Calculated properties

Q: What does DFT (r2SCAN) give for Mo4O7F (space group #1)?
A: The formation energy per atom is -2.12 eV atom⁻¹.

Task: estimate the r2SCAN+rVV10 result for the Sc-Mg-Al compound ScMgAl2 (space group #123).
Answer: net spin moment 0.00 μ_B/atom